Computed values

According to PBE, monoclinic HfN5Nb2Zr2 (space group Cm, monoclinic) has a cell volume per atom of 11.5 Å^3/atom.

According to PET-OMat-S+D3(BJ) (machine-learned potential), a two-dimensional (2D) nanosheet of trigonal SeTeW (space group P-3m1, trigonal) (3-layer slab) has a cleavage energy Ecl of 0.59 J/m².

According to PBE, substitutional Br on the Se site (BrSe) in tetragonal As3SeZr2 (space group P4mm, tetragonal) (on 1 of 4 sublattice sites) (remark: doubtful: it includes the strain energy of another functional's geometry) has a substitutional energy of 0.94 eV.

At the vdW-DF-C09 level, substitutional In on the Ga site (InGa) (14-fold site) in rhombohedral Ga4Li2PtRh (space group R-3m, rhombohedral) (biaxially strained by +2% in the (0001) plane ({111} in cubic notation), substituted fraction 1/16) (remark: doubtful: it includes the strain energy of another functional's geometry) shows a substitutional energy of 0.29 eV.

At the SevenNet-l3i5 (machine-learned potential) level, Cu substituting for Fe in FePt2Co (space group P4/mmm) (1 in 8) shows a substitutional energy of 0.14 eV.

According to LDA, substitutional Sb on the Se site (SbSe) (site 2 of 8) in trigonal ordered HfS0.4Se1.6 (space group P3m1, trigonal) (dopant: Sb, 12.5%) (remark: doubtful) has a net spin magnetisation per cell of 0.225 μB and a maximum local spin moment of 0.053 μB.

At the PBE level, monoclinic Si8Ta2TiV (space group Cm, monoclinic) (remark: doubtful: it includes the strain energy of another functional's geometry) shows a heat of formation of -0.35 eV/atom.

According to PET-OMat-S (machine-learned potential), a neutral vacant Al site (VAl) in a sheet of aluminum nitride (N-rich limit, 32-atom supercell) has a formation enthalpy of 7.74 eV.

At the RPBE level, cubic K2NbO6Sb (space group Fm-3m, cubic) shows a heat of formation of -1.87 eV/atom.

According to revPBE, the orthorhombic dicalcium cuprate(010) surface (space group Immm, orthorhombic) (film 3.8 angstroms in thickness) (remark: doubtful: it includes the strain energy of another functional's geometry) has a surface energy per unit area of 1.05 J/m².

According to LDA, a neutral P-on-Ga antisite defect (PGa) (site 4 of 5) in trigonal Ga5InP5Sb (space group P3m1, trigonal) (36-atom simulation cell) has an average nearest-neighbor outward relaxation at the defect site of 0.045 Å and a largest displacement of a host atom of 0.130 Å.

At the PBEsol level, the (100) surface of orthorhombic ZnGeN2 (space group Pna21) (5.4 Å film) shows a surface energy per unit area of 1.58 J/m².

At the PBEsol level, a neutral vacant Si site (VSi) (next to 3 Co and 6 Ti) in trigonal CoSiTi (space group P31m, trigonal) (relative to the pure elements, supercell of 27 atoms) (remark: doubtful: it includes the strain energy of another functional's geometry) shows a formation enthalpy of 3.70 eV.

According to r²SCAN, the cubic GePdY(110) surface (space group F-43m, cubic) (film 4.5 angstroms in thickness) has a computed band gap of 0.00 eV.

At the PBEsol level, tetragonal ordered InP0.5As0.5 (space group P-4m2, tetragonal) shows an a of 4.229 Å, a unit-cell parameter c of 5.987 Å, a mass density of 5.203 g/cm³, an average nearest-neighbour interatomic distance of 2.577 Å and an In–neighbour distance averaged over the 4 closest atoms of 2.591 Å.

At the PBE level, AlB2-type titanium diboride shows a ρλ along the c-axis of 28.82 10⁻¹⁶ Ω m².

According to HSE06, the (11-20) surface of Cd2SSe (space group P3m1) (10.5 Å film) has a computed smallest direct gap of 2.518 eV.

According to PBEsol, Sr substituting for La in Mg2LaTaO6 (space group R-3) (1 in 4) has a substitutional energy of 3.63 eV.

At the HSE06 level, a two-dimensional (2D) nanosheet of PS11Se12W12 (remark: doubtful) shows an ionization potential of 5.50 eV.

According to LAK, cubic Ag4Gd3Li (space group Im-3m, cubic) has a spin polarisation of the electronic states near the Fermi level of 24.79 % and a maximum local spin moment of 7.051 μB.

According to r²SCAN+D3(BJ), a two-dimensional (2D) nanosheet of α-bismuth selenide (2-layer slab) has a reciprocal of the direction-averaged inverse hole effective mass of 9.135 m_e.

According to PET-OMat-S (machine-learned potential), trigonal AlCTaTi (space group P-3m1, trigonal) has a heat of formation of -0.65 eV/atom.

According to PBE, a two-dimensional (2D) nanosheet of Hf3NbS8 (remark: doubtful: the cell and its end members may not have kept one structure) has an alloy formation energy referenced to the corresponding HfS2 and NbS2 sheets of 41.95 meV atom⁻¹.

At the PBE+D3(BJ) level, a (0001) film of Sb (about 11 Å thick) (remark: doubtful) shows a DOS within ~0.2 eV of EF of 0.065 states/eV per atom.

At the PBE level, rhombohedral Be5Zr (space group R32, rhombohedral) shows a DOS within ~0.4 eV of EF of 0.315 states/eV per atom, an isotropically averaged Drude plasma energy of 3.634 eV, a ħω_p,ab of 3.700 eV, a Drude ħω_p (c-axis component) of 3.496 eV, a ρ × λ (directional average) of 17.83 10⁻¹⁶ Ω m² and a basal-plane ρλ of 16.30 10⁻¹⁶ Ω m².

According to HSE06@PBE, the β-germanium nitride(0001) surface (film 6.2 angstroms in thickness) has an ionization potential of 7.04 eV.

According to PBEsol, the (110) surface of NiCuSe2S2 (space group P2/m) (5.8 Å film) has an average nearest-neighbour interatomic distance of 2.265 Å, a film thickness measured between the outermost atomic centers of 4.205 Å and a minimum interatomic distance of 2.131 Å.

According to PBEsol, monoclinic AsGa3O12P2 (space group C2, monoclinic) has a heat of formation of -1.99 eV/atom.

According to PBEsol, the (010) surface of Pd2SiGe (space group Pmc21) (18.5 Å film) has a DOS within ~0.2 eV of EF of 0.379 states/eV per atom.

According to PBE, a neutral vacant S site (VS) in a sheet of SSb2SeTe (relative to the pure elements, supercell of 35 atoms) (remark: doubtful: it includes the strain energy of another functional's geometry) has a formation enthalpy of 1.26 eV.

At the HSE06 level, a thin (001)-oriented layer of tin dioxide (ca. 8 Å thick) shows an ionization potential of 7.68 eV.

At the LDA level, ScSnGeSbSeS4 (space group P3m1) shows a computed band gap of 0.60 eV.